[HSE06] Ti3Bi in C2, #5, neutral vacancy on the Bi sublattice (V_Bi), 32-atom host supercell, Ti-rich regime (remark: doubtful: it includes the strain energy of another functional's geometry): formation energy = 2.3 eV
[PBEsol] FeRhPdZn in F-43m, #216: magnetic moment = 1.0 μ_B/atom
[MACE-MPA-0 (machine-learned potential)] Y2Sc3SiTe5 in C2/m: modulus of rigidity (Hill average) = 32.74 GPa, Hill-averaged Young's modulus = 80.09 GPa, maximum zone-centre phonon frequency ω_max of the modelled cell = 293.0 1/cm, energy of mixing ΔE_mix (reference states: Sc5SiTe5 and Y5SiTe5, both in space group C2/m) = 18.48 meV per atom, polycrystalline Poisson's ratio ν (Hill average) = 0.223, longitudinal sound velocity vl (polycrystalline) = 4.243 km/s
[r2SCAN+D3(BJ)] TaWO4 in Cm, #8: formation energy per atom = -2.3 eV atom⁻¹
[PBEsol+DMFT] HfZrV2S8 in C2/m, #12: maximum PM-phase persistent d-shell moment = 0.874 μ_B, largest instantaneous d-shell moment m_inst = 1.891 μ_B, quasiparticle mass renormalization = 1.708
[r2SCAN] NbRu4CuAl4 in Amm2, #38, neutral Al-on-Ru antisite defect (Al_Ru) (next to 4 Al, 4 Nb and 6 Ru), 40-atom host supercell, chemical potentials taken from the elemental phases: formation energy = 1.3 eV
[PBEsol] Sc3HfTiN4 in C2/m, #12: mean density of states in a window of roughly ±0.4 eV centred on EF = 0.360 states/eV per atom, energy of mixing ΔE_mix (reference states: Sc3Hf2N4 and Sc3Ti2N4, both in space group R-3m) = 7.895 meV per atom
[PBEsol] Zr5MoRh4 in P4/mmm, #123, (110) surface, thickness t = 9.3 Å: E_surf = 1.9 J/m2
[PBEsol] zinc-blende GaN in F-43m, Rh substituting for Ga, 1 in 16: computed ε(lowest unoccupied) − ε(highest occupied) = 0.000 eV
[HSE06] Bi2Te2O7 in C2/m: unit-cell parameter a = 8.078 Å, b lattice parameter = 8.014 Å, c-axis length = 5.992 Å, theoretical density = 6.800 g/cm3, mean distance to the closest neighbouring atom = 2.001 Å, β (conventional cell) = 98.66 degrees
[r2SCAN] SrMgPdAg in R3m, #160: mean density of states in a window of roughly ±0.2 eV centred on EF = 0.375 states/eV per atom, mean Fermi velocity ⟨vF⟩ = 7.433 10⁵ m/s
[GFN1-xTB (tight binding)] Zr5S8 in R-3m, #166: mean density of states in a window of roughly ±0.4 eV centred on EF = 2.060 states/eV per atom